Computed values

PBE predicts that a (110)-oriented niobium iron antimonide half-Heusler surface (t<sub>film</sub> = 12.6 Å) (remark: doubtful) has a surface formation energy of 1.93 J/m2.
PBEsol predicts that a (110)-oriented Li<sub>4</sub>CaN<sub>2</sub> surface (I4<sub>1</sub>/amd, tetragonal) (t<sub>film</sub> = 5.3 Å) has an average nearest-neighbour interatomic distance of 1.984 Å, a slab thickness between the outermost nuclei of 5.220 Å and a shortest interatomic distance of 1.813 Å.
PBE+D3(BJ) gives a two-dimensional structure of Mo3ReS8 (Pm) (thickness 1 layer) an E<sub>f</sub> of -0.75 eV atom⁻¹.
HSE06 gives ordered Mg<sub>0.25</sub>Zn<sub>0.5</sub>Cd<sub>0.25</sub>O (Pm, monoclinic) a calculated band gap of 2.25 eV.
r2SCAN predicts that a (100)-oriented KH<sub>2</sub>N surface (P4<sub>2</sub>/ncm, tetragonal) (t<sub>film</sub> = 7.4 Å) has a slab thickness between the outermost nuclei of 7.359 Å and a shortest interatomic distance of 1.026 Å.
HSE06 gives Li3Bi (P63/mmc) a calculated smallest direct gap of 1.450 eV.
SCC-DFTB (tight binding) gives V<sub>Ag</sub><sup>0</sup> (site 1 of 2) in silver (Ag) (C2/m, monoclinic) (supercell of 27 atoms) a density of electronic states g(E) within roughly 0.4 eV on either side of the Fermi level of 0.332 states/eV per atom.
TPSS gives Sn<sub>i</sub><sup>0</sup> in stannite copper cadmium tin sulfide (32-atom cell, chemical potentials of the pure elements) (remark: doubtful: it includes the strain energy of another functional's geometry) a defect formation enthalpy ΔH<sub>f</sub> of 2.30 eV.
HSE03 gives a 2D form of I-copper tungsten sulfide (1L) a calculated smallest direct gap of 2.719 eV.
PBE predicts that V<sub>H</sub><sup>0</sup> (next to 2 Cs and 4 Rb) in ordered Cs<sub>0.25</sub>Rb<sub>0.75</sub>H (Pm-3m, cubic) (supercell of 32 atoms) has a total spin moment per cell of 1 Bohr magnetons and a maximum local spin moment of 0.135 Bohr magnetons.
r2SCAN+rVV10 predicts that a 2D form of 2H-lead iodide (2 layers thick) has a CBM depth below vacuum of 3.78 eV.
PBE gives HfWTe<sub>8</sub> (P422, tetragonal) (remark: without LO-TO splitting) a highest phonon wavenumber at q = 0 (without LO–TO splitting) of 172 cm⁻¹.